{"formula": "orthorhombic ZnBeGe2N4", "sg": "Pmm2, #25", "xc": "r²SCANh", "volume [Å³ per atom]": 10}
{"formula": "orthorhombic NbNiAl", "sg": "Cmcm, #63", "xc": "DFT (PBE)", "density [g/cm³]": 6.94, "energy above competing phases [meV/atom]": -13, "cohesive energy [eV/atom]": 5.52, "states at Fermi level [per eV per atom]": 1.09}